BeCd5S5Te (P3m1) by PBEsol -> bulk modulus 58 GPa
Mo4W2Ta3 (P-3m1) by EAM (force field) -> bulk modulus 247 GPa
AlCr (P4/nmm) by HSE06 -> bulk modulus 172 GPa
MgNaSbCl6 (P312) by PBEsol -> bulk modulus 21 GPa
RhMo2Nb3 (Cmmm) by MACE-MPA-0 (machine-learned potential) -> bulk modulus 242 GPa
GaAu2Te3 (Cc) by MACE-MPA-0 (machine-learned potential) -> bulk modulus 47 GPa
Al3Fe2Ce (P6/mmm) by PBEsol (remark: not the ground state) -> bulk modulus 95 GPa
MoCs2F5 (P4/mmm) by PET-OMat-S (machine-learned potential) -> bulk modulus 20 GPa
Ni5PtSi6 (Pmm2) by PBEsol -> bulk modulus 190 GPa
Co2Pu (Fd-3m) by PBEsol (remark: doubtful: the cell is unstable against strain in DFT) -> bulk modulus 130 GPa
Hf2NbTe3SSe2 (Cm) by rVV10 -> bulk modulus 33 GPa
Co3Fe3Mn (Fmm2) by MACE-MPA-0 (machine-learned potential) -> bulk modulus 164 GPa
Co2Nb5 (I4/mmm) by r2SCAN -> bulk modulus 189 GPa
Al2PtRu (P4/mmm) by PET-OMat-S (machine-learned potential) -> bulk modulus 193 GPa
Zr3Ti2VCu2 (C2) by PET-OMat-S (machine-learned potential) -> bulk modulus 101 GPa
NiRuSc2 (P4/mmm) by PET-OMat-S (machine-learned potential) -> bulk modulus 118 GPa
InPt2Lu2 (P4/mbm) by SevenNet-0 (machine-learned potential) -> bulk modulus 107 GPa
InSn3 (I-42d) by MACE-MPA-0 (machine-learned potential) -> bulk modulus 39 GPa
Au3Ta (Pm-3m) by PET-OMat-S (machine-learned potential) -> bulk modulus 147 GPa
Sr2AsCl (R-3m) by BEEF-vdW -> bulk modulus 27 GPa
CaPuO4 (R-3m) by PET-OMat-S (machine-learned potential) -> bulk modulus 128 GPa
Pt3Ta (Pm-3m) by r2SCAN -> bulk modulus 284 GPa
Cu2NiTi (P2_1/m) by PBEsol -> bulk modulus 168 GPa
Al5PtCo2 (I4/mmm) by PBEsol -> bulk modulus 158 GPa
Al3Cr4Hf (P4/mmm) by r2SCAN -> bulk modulus 126 GPa
BaB2GeO6 (R-3) by PBEsol -> bulk modulus 120 GPa
MgPb3S4 (R-3m) by SevenNet-l3i5 (machine-learned potential) -> bulk modulus 58 GPa
CuMnLa2Si4 (Amm2) by MACE-MPA-0 (machine-learned potential) -> bulk modulus 82 GPa
Au2Pt7 (P-31m) by r2SCAN -> bulk modulus 242 GPa
Pb2MgCaP4 (I-4) by PET-MAD-S 1.6+D3(BJ) (machine-learned potential) -> bulk modulus 51 GPa
In2TeSe (P3m1) by PET-OMat-S+D3(BJ) (machine-learned potential) -> bulk modulus 27 GPa
Be4RbAs3 (P4/mmm) by BEEF-vdW -> bulk modulus 45 GPa